First-principles data

DD-r²SCAN + one-dimensional multiphonon theory with HSE06 coupling run on β-silicon nitride, silicon-site carbon complexed with interstitial hydrogen, spin state with total moment 1 μB for defect charge 0 and 0 μB for defect charge -1, metastable form of the defect at charge 0 (remark: it has rearranged away from the named sites; one charge is never the lowest (negative U); from an extrapolated curve; other routes probably dominate; near or past the s-wave limit, so it only shows fast capture; such values missed their lab check badly, and real capture can be far faster) finished: direct NMP hole capture cross section, 300 K, charge state -1 = 4.6e-17 cm²